[GGA-PBE] Nb in Fm-3m (remark: doubtful: the cell is unstable against strain in DFT): stiffness matrix element C11 = -16.76 GPa, stiffness matrix element C12 = 254.6 GPa, stiffness matrix element C44 = -50.36 GPa
[PET-OMAD-S (machine-learned potential)] Al2InSb3 in Imm2, #44: bulk modulus K = 45 GPa
[PBE+D3(BJ)] CdNSe3 in C2/m, #12: average nearest-neighbor distance at the 6-coordinate Cd site = 2.816 angstrom
[PET-OMat-S (machine-learned potential)] InBSb2 in P3m1, #156 (remark: without LO-TO splitting): top zone-centre optical mode = 455 cm^-1
[GGA-PBEsol] LiBF4 in P-43m: unit-cell parameter a = 3.898 angstrom, density = 2.628 g/cc, mean NN distance = 1.504 angstrom; vs measured: LiBF4 (P3121): density = 1.967 g/cm³
[HSE06@PBE] HfZrSe4 in Pc, -1% biaxial strain in the (010) plane: calculated energy gap = 1.52 eV
[GLLB-SC] h-BN in P63/mmc, #194, +1.5% biaxial strain in the (0001) plane: calculated energy gap = 6.22 eV; vs measured: unstrained BN (hexagonal, P63/mmc): band gap = 6.4 eV (approximate)
[MACE-MPA-0 (machine-learned potential)] Pb2Sn4SSe5 in Cm, -1.5% uniaxial strain along [001]: E_strain = 0.717 meV atom⁻¹, uniaxial normal stress (compression negative) = -0.543 GPa